Simulation summary

formula & symmetry & theory & volume [Å³ per atom] \\
\hline
L21 ScCo2Ge & - & DFT (PBE) & 13 \\
Tl2GeBr4Cl2 & Imm2 & rev-vdW-DF2 & 29 \\